Computed values

Calculations on the aqueous cleavage of the Si-Si bond of SiH2(OH)-SiH2BH3⁻ (a cluster model of boron-doped silicon) by water (3 further explicit waters, in pure water, direct path with no adduct) with B3LYP-D4/C-PCM (remark: this method missed its lab check) yield a ΔG at 25 °C from the lower to the upper of the two points defining the ωB97M-V barrier of 187.6 kJ/mol.
Calculations on dissociative electron attachment to gas-phase CH₃CF₂ yielding F⁻ and CH₃CF (parent molecule: 1,1-difluoroethyl radical) with ωB97M-V//ωB97X-D3(BJ) (remark: not checked against measurements) yield a thermochemical threshold at 0 K of 1.24 eV.
With r2SCAN+rVV10, we obtain for a free-standing (100) film of 6 cation layers cut from monoclinic (P21/c) ZrO2 (with 2 × (O replaced by NH) on each face per 28 Å² cell) (remark: not checked against measurements; sensitive to the arrangement of H; the k-mesh can miss a band edge) an average ionization potential of the two surfaces of 5.76 eV, an E_vac − E_CBM averaged over both faces of 1.96 eV and a theoretical band gap Eg (counting any surface states) of 3.8 eV.
With LDA, we obtain for wurtzite Al₀.₆₇Sc₀.₃₃N alloyed with Y at 12.5% of the cation sites (stress-free, one quasi-random Al26Sc16Y6N48 cell) a static relative permittivity εr normal to c at constant strain of 10.79 and a c-axis static dielectric constant, strain-clamped of 16.23.
Calculations on a short-circuited SrMoO₃/BaTiO₃/SrMoO₃ (001) capacitor with a tetragonal P4mm film and SrO-terminated electrodes (17 cation planes thick, ending in TiO2, cubic perovskite SrMoO3 strained to fit the film, abrupt single-domain model, at the interface that the polarization points toward) with r2SCAN+rVV10 (remark: not checked against measurements) yield a number of contacts per unit area between film Ti and electrode Sr atoms of 25.4 per nm², a shortest Ti(film)–Sr(electrode) distance of 3.36 Å, an average length of interfacial contacts between Ti atoms of the film and Sr atoms of the electrode of 3.36 Å, a number of contacts per unit area between film Ba and electrode Sr atoms of 6.4 per nm², a shortest Ba(film)–Sr(electrode) distance of 3.88 Å and an average length of interfacial contacts between Ba atoms of the film and Sr atoms of the electrode of 3.88 Å.
Calculations on the reaction SiH2Cl2(g) → SiHCl2* + H* (dissociative adsorption) at the two atoms of the upper terrace's last dimer (bare Si and bare Si) on otherwise H-covered Si(001)-2×1 with rebonded SB steps (4.73 nm² cell) with transition-state theory on HSE06-D3(BJ)//r2SCAN+rVV10 (remark: r2SCAN+rVV10 missed its lab check on barriers) yield a log10 r (r in s⁻¹ per free site), from the gas phase at 1 Torr and 400 °C of 2.8, a log10 r (r in s⁻¹ per free site), from the gas phase at 1 Torr and 600 °C of 2.5, a log10 r (r in s⁻¹ per free site), from the gas phase at 1 Torr and 800 °C of 2.3, a log10 r (r in s⁻¹ per free site), from the gas phase at 1 Torr and 1000 °C of 2.2, a log10 k (s⁻¹) for barrier crossing from the adsorbed state, 400 °C of 10.1 and a log10 k (s⁻¹) for barrier crossing from the adsorbed state, 600 °C of 10.4.
Calculations on a gallium substitutional on silicon (GaSi) in zincblende Ge₀.₅Si₀.₅ (with the pure elements as reservoirs) with HSE06 (remark: not checked against measurements) yield a midgap formation energy of 0.07 eV, a ground-state defect charge for EF − EV = Eg/2 of -1 e, an E_form at the VBM (q = 0) of 0.46 eV and an E_form at the VBM (q = -1) of 0.62 eV.
Calculations on the reaction O-H* + Ru(acac)2(CO)2 → O-Ru(acac)(CO)2* + Hacac (Ru(acac)2(CO)2 = bis(acetylacetonato)dicarbonylruthenium) on amorphous Ta₂O₅ surface bearing 4.7 OH groups per nm² (1.27 nm² cell, gas at 10 Pa) with transition-state theory on rev-vdW-DF2//r2SCAN+rVV10 (remark: this method missed its lab check on sticking probabilities; crowded by its periodic images; one patch of a glass that a learned potential made; the saddle may be that of another motion; the slab has a lower form) yield an Arrhenius Ea of the reaction from the adsorbed state at 250 °C of 1.39 eV, a log10[k(250 °C)/s⁻¹] for the adsorbed precursor state reacting of 0.1, a log10 of the backward rate constant (s⁻¹) at 250 °C of 11.4 and a log10 of the reaction probability per surface collision at 250 °C of -7.8.